DFT results

Cs<sub>4</sub>Rb<sub>2</sub>MgV<sub>2</sub>O<sub>8</sub>Te (P-3m1) by DFT (r2SCAN) => formation energy -2.3 eV/atom